DFT results

Q: What does HSE06 hybrid DFT give for the (110) surface of HfCrRuAl in F-43m (6.6 Å film)?
A: The vacuum work function is 4.28 eV.

Task: estimate the WC result for the (110) surface of TiAu3Zn2 in P4/mmm (4.3 Å film).
Answer: vacuum work function 4.32 eV

Q: What does optPBE-vdW give for a (100) slab of tetragonal SrRh$_{2}$Sn$_{2}$ in #129 (4.5 Å thick)?
A: The vacuum work function is 3.71 eV.

Q: What does HSE06 hybrid DFT give for a (10-10) slab of hexagonal Zr$_{6}$VGa$_{2}$ in #189 (19.6 Å thick)?
A: The vacuum work function is 3.57 eV.

Task: estimate the DFT-LDA result for a (110) slab of orthorhombic Fe$_{4}$PtNi in #47 (8.3 Å thick).
Answer: vacuum work function 4.99 eV

Task: estimate the vdW-DF2 result for a (101) slab of tetragonal La$_{2}$ReO$_{5}$ in #87 (9.9 Å thick).
Answer: vacuum work function 3.37 eV

Q: What does v2-sregTM give for a (10-10) slab of hexagonal HfAuAl in #189 (5.8 Å thick)?
A: The vacuum work function is 3.97 eV.

Q: What does r2SCAN meta-GGA give for a (10-10) slab of trigonal FeCo$_{3}$Pd$_{2}$ in #164 (6.8 Å thick)?
A: The vacuum work function is 4.65 eV.

Task: estimate the DFT-LDA result for the (001) surface of MnNiP in P4/nmm (11.6 Å film).
Answer: vacuum work function 3.40 eV

Q: What does r2SCAN meta-GGA give for a (110) slab of tetragonal Y$_{3}$Ru$_{2}$Au in #123 (7.2 Å thick)?
A: The vacuum work function is 3.69 eV.

Task: estimate the HSE06 hybrid DFT result for the (110) surface of MgIrCoAl in F-43m (4.2 Å film).
Answer: vacuum work function 3.83 eV

Task: estimate the HISS result for a thin film exposing the (110) face of HfZrAg$_{2}$ (t ≈ 7 Å, outermost Zr atoms replaced with Nb).
Answer: vacuum work function 4.14 eV

Task: estimate the DFT-LDA result for a (100) slab of tetragonal La$_{6}$ZnIn in #139 (13.2 Å thick).
Answer: vacuum work function 3.22 eV

Q: What does HSEsol give for a (001) slab of rock-salt plutonium antimonide (6.2 Å thick)?
A: The vacuum work function is 4.44 eV.

Q: What does DFT (PBEsol) give for a (001) slab of monoclinic Zr$_{2}$Ni$_{7}$ in #12 (6.0 Å thick)?
A: The vacuum work function is 4.99 eV.

Task: estimate the HSE06 hybrid DFT result for the (100) surface of Ag4In5 in C2/m (5.0 Å film).
Answer: vacuum work function 4.08 eV

Task: estimate the DFT (PBEsol) result for a (100) slab of tetragonal Lu$_{2}$Ni$_{2}$In in #127 (3.6 Å thick).
Answer: vacuum work function 3.04 eV

Q: What does TM give for a (100) slab of tetragonal MgIrZn$_{2}$ in #119 (7.5 Å thick)?
A: The vacuum work function is 4.05 eV.

Task: estimate the WC result for the (11-20) surface of Sr2CuGa in R3m (8.7 Å film).
Answer: vacuum work function 2.11 eV

Q: What does r2SCAN meta-GGA give for a (11-20) slab of rhombohedral CoPt$_{2}$Ni$_{2}$ in #160 (5.3 Å thick)?
A: The vacuum work function is 4.80 eV.

Q: What does DFT (PBEsol) give for a (010) slab of orthorhombic Y$_{6}$RhZn$_{5}$ in #65 (22.2 Å thick)?
A: The vacuum work function is 3.55 eV.

Q: What does r2SCAN meta-GGA give for a (110) slab of tetragonal Sc$_{4}$PdAg$_{3}$ in #123 (9.4 Å thick)?
A: The vacuum work function is 3.54 eV.

Q: What does DFT (PBEsol) give for the (110) surface of Y3Cu in P4/mmm (12.2 Å film)?
A: The vacuum work function is 2.98 eV.

Task: estimate the TM result for a (110) slab of tetragonal HfZrGa$_{2}$ in #109 (6.8 Å thick).
Answer: vacuum work function 4.43 eV

Task: estimate the r2SCAN meta-GGA result for a (100) slab of tetragonal BaAg$_{2}$Al$_{2}$ in #129 (4.6 Å thick).
Answer: vacuum work function 2.96 eV

Q: What does TASK give for the (110) surface of Ta2AuAl in P4mm (8.0 Å film)?
A: The vacuum work function is 4.17 eV.

Task: estimate the r²SCAN+rVV10 result for the (100) surface of MgPdGa in I4mm (8.1 Å film).
Answer: vacuum work function 3.90 eV

Task: estimate the HSE06 hybrid DFT result for the (100) surface of SrMgHfPt2 in I-4m2 (8.7 Å film).
Answer: vacuum work function 3.29 eV

Task: estimate the SOGGA result for the (001) surface of Zr2PtGe2 in C2/m (17.4 Å film).
Answer: vacuum work function 3.69 eV

Task: estimate the r2SCAN meta-GGA result for a thin film exposing the (10-10) face of Hf$_{2}$AlB$_{6}$ (t$_{film}$ ≈ 9 Å, surface ∥ parent {11-20}_hex, Zr replacing the outermost Hf).
Answer: vacuum work function 3.98 eV

Task: estimate the HSE06 hybrid DFT result for a thin film exposing the (001) face of Cr$_{2}$TeO$_{6}$ (t ≈ 9 Å, outermost O atoms replaced with Se).
Answer: vacuum work function 4.74 eV

Q: What does HSE06 hybrid DFT give for the (10-10) surface of Fe3Co2Pt in P-3m1 (14.0 Å film)?
A: The vacuum work function is 4.12 eV.